{"formula": "Ba4Sr2Ca3", "sg": "#12", "case": "(001) facet, 9.9 Å film", "xc": "r2SCAN+SOC", "remark": "doubtful: it includes the strain energy of another functional's geometry", "surface energy per unit area [J/m2]": 0.4}